compound	space group	system	method	remark	result
YSI	R-3m	-	optB86b-vdW	-	volume per atom 30.9 A^3/atom
AgCu2PSe4	I-42m	-	PET-MAD-S 1.6 (machine-learned potential)	-	lowest zone-centre optic mode frequency (negative when imaginary) 27.72 cm⁻¹; lattice thermal conductivity at room temperature, averaged over x, y and z 0.917 W/m·K; in-plane (⊥ c) lattice thermal conductivity at room temperature 0.982 W/m·K; lattice thermal conductivity κL along c at room temperature 0.786 W/m·K; directionally averaged lattice thermal conductivity at room temperature without isotope scattering 0.919 W/m·K
monoclinic AsNbP3Ta	Cm	-	SOGGA	-	enthalpy of formation -0.74 eV/atom
monoclinic AgBrI2Sr	C2	at the lattice parameters of BaAgI2Br	r2SCAN meta-GGA	without LO-TO splitting	ω_max(Γ) 126 cm⁻¹
tetragonal GaO2SeY	P4mm	-	QSGW	-	calculated minimum direct energy gap 3.479 eV
Ag4Zn2InGa	Cmmm	+0.75% uniaxial strain along [001]	PET-MAD-S 1.6 (machine-learned potential)	-	volume per atom 17.1 A^3/atom
AuPbAs	P3m1	-	DFT (PBEsol)	-	density of states within about 0.2 eV of the Fermi energy 0.198 states/eV per atom; arithmetic mean of the Voigt and Reuss shear moduli 19.56 GPa; polycrystalline Young's modulus (Hill) 53.57 GPa; stiffness matrix element C11 122.0 GPa; stiffness matrix element C12 87.94 GPa; stiffness matrix element C13 44.52 GPa
orthorhombic GaNi4Y	Cmmm	-	DFT (PBEsol)	without LO-TO splitting	ω_max(Γ) 321 cm⁻¹
trigonal Cr2Ni9W	P-3m1	-	DFT-LDA	-	density of states within about 0.4 eV of the Fermi energy 1.017 states/eV per atom; spin polarisation in the vicinity of the Fermi level 57.10 %; highest spin magnetic moment among all atomic sites 2.347 μ_B
CrB-type BNb	Cmcm	under biaxial strain of -0.8% in the (001) plane	r2SCAN+D3(BJ)	-	density of states within about 0.2 eV of the Fermi energy 0.218 states/eV per atom; mean Fermi speed 6.331 10⁵ m/s; energy relative to the unstrained structure 2.811 meV per atom; mean in-plane stress (negative in compression) -5.079 GPa
cubic F6HgMgRb2	Fm-3m	-	DSH	-	calculated minimum direct energy gap 8.312 eV
Cs2AgRhCl6	Fm-3m	-	TM	-	enthalpy of formation -1.32 eV/atom
tetragonal CuRh4	I4/m	-	r2SCAN meta-GGA	-	enthalpy of formation 0.03 eV/atom
orthorhombic Rh3V2	Immm	at 16 gigapascals	PBEsol+DMFT	-	largest long-lived d-shell local moment in the paramagnetic state 0.278 μ_B; largest instantaneous d-electron local moment 1.861 μ_B; quasi-particle mass in units of the bare band mass 1.263
orthorhombic Al5Nb3	Fmm2	-	DFT (PBEsol)	without LO-TO splitting	ω_max(Γ) 315 cm⁻¹
tetragonal CsKSe	P42/mmc	-	r2SCAN meta-GGA	-	volume per atom 44.9 A^3/atom
Cs2Fe4Se3S	Amm2	-	SevenNet-l3i5 (machine-learned potential)	-	arithmetic mean of the Voigt and Reuss shear moduli 27.53 GPa; polycrystalline Young's modulus (Hill) 68.94 GPa; VRH Poisson's ratio 0.252; polycrystalline longitudinal sound velocity 3.743 km s⁻¹; polycrystalline shear wave velocity 2.155 km s⁻¹; ΘD (elastic) 257.3 K
Ba3SrTa2O9	P-3m1	+2.4% biaxial strain in the (10-10) plane	PET-OMat-S (machine-learned potential)	-	lowest zone-centre optic mode frequency (negative when imaginary) -84.28 cm⁻¹
monoclinic Cl3IInNaRb2	Pm	-	r2SCAN meta-GGA	-	enthalpy of formation -1.73 eV/atom
rhombohedral Hg2Mg2Te5Zn	R3m	-	HLE17	-	reciprocal of the direction-averaged inverse hole effective mass 0.224 m0
trigonal K5P2Rb	P3m1	-	DFT (PBEsol)	doubtful: the gap is so narrow that the bands may be inverted	me* 0.12 m0
MoMn2Al	Fm-3m	-1.5% biaxial strain in the (001) plane	rVV10	-	magnetization M 0.26 μB/atom
monoclinic FeTaTe3	P21/m	-	rev-vdW-DF2	-	magnetization M 0.38 μB/atom
orthorhombic CdCs2S2	Ibam	under biaxial strain of -0.8% in the (010) plane	r2SCAN meta-GGA	-	energy relative to the unstrained structure 0.588 meV per atom; mean in-plane stress (negative in compression) -0.339 GPa